Calculated properties

At the PET-OMat-S (machine-learned potential) level, ZrCu2Ni2Ga [Imm2] shows a ΘD (elastic) of 360.6 K.

According to GFN1-xTB (tight binding), Cu2ZnI4 [P-42m] has a ΘD (elastic) of 162.3 K.

At the DFT-HSE06 level, HfCoZn [Cmcm] shows a ΘD (elastic) of 352.2 K.

At the DFT-PBEsol level, ordered Sc0.5In0.5N [R3m] shows a ΘD (elastic) of 402.4 K.

According to MACE-MPA-0 (machine-learned potential), Ba2NbSnO6 [Fm-3m] has a ΘD (elastic) of 440.7 K.

According to DFT-HSE06, IrCu3Al2 [Cmmm] has a ΘD (elastic) of 354.8 K.

According to DFT-PBEsol, KLiZnSe2 [I-4m2] has a ΘD (elastic) of 235.1 K.

According to DFT-r2SCAN, SnHfO3 [R3m] has a ΘD (elastic) of 373.7 K.

According to MACE-MPA-0 (machine-learned potential), Ba4CaBi2O2 [P4/mmm] has a ΘD (elastic) of 177.6 K.

At the PET-OMat-S (machine-learned potential) level, Ga5AlSb6 [C222] shows a ΘD (elastic) of 258.9 K.

According to PET-OMAD-S (machine-learned potential), MgHgS2 [P3m1] has a ΘD (elastic) of 198.7 K.

According to HISS, SrHfPd2 [P4/mmm] has a ΘD (elastic) of 225.3 K.

At the DFT (LDA) level, HfRhPtAu [Pmmm] shows a ΘD (elastic) of 344.7 K.

According to DFT (LDA), sodium bismuth tetrafluoride (NaBiF4) [P4/mmm] has a ΘD (elastic) of 304.8 K.

At the MACE-MPA-0+D3(BJ) (machine-learned potential) level, Li2Tl2SSe3 [C2] shows a ΘD (elastic) of 174.6 K.

At the MACE-MPA-0 (machine-learned potential) level, KSeO4 [P-1] shows a ΘD (elastic) of 219.6 K.